Computed values

At the optB86b-vdW level, RhCu in Pm-3m shows a volume of 12.9 Å³ per atom.

At the r²SCAN level, V2Ni2O7 in C2/c (remark: not the ground state) shows a mean electron effective mass of 2.13 electron masses.

According to rev-vdW-DF2, TiHfSe4 in C2/m has a density of states within about 0.2 eV of the Fermi level of 0.220 states/eV per atom.

At the HSE06 level, Ruddlesden-Popper Ba2SnO4 in I4/mmm (+1.5% shear strain between [110] and [001]) shows a calculated band gap of 4.43 eV.

According to r²SCAN, PdNiCo2Fe in P-1 (P-1-type order, 60% pairs of dissimilar atoms) has a net magnetic moment of 1.51 μB per atom.

At the evGW@r2SCAN level, CHN5O3 in Cc shows a calculated smallest direct gap of 7.909 eV.

At the r²SCAN level, Zn5RuSc in P4/mmm (biaxial ε∥ = +1.2%, (001) plane) shows a calculated band gap of 0.00 eV.

According to r²SCAN, RuNaRbF6 in P312 (remark: without LO-TO splitting) has a highest zone-center phonon frequency of 592 cm⁻¹.

At the PBEsol level, Rb3CsP2I10 in Pmm2 shows a calculated smallest direct gap of 1.877 eV.

At the SevenNet-0 (machine-learned potential) level, Al4Au2Sc3 in C2/m (remark: without LO-TO splitting) shows a highest zone-center phonon frequency of 317 cm⁻¹.

According to LDA, Cu4LiAl in C2/m (+1% uniaxial strain along [001]) has a density of states within about 0.2 eV of the Fermi level of 0.290 states/eV per atom.

According to HSE06, Sn2Cd2MgS5 in R-3m has a volume of 21.5 Å³ per atom.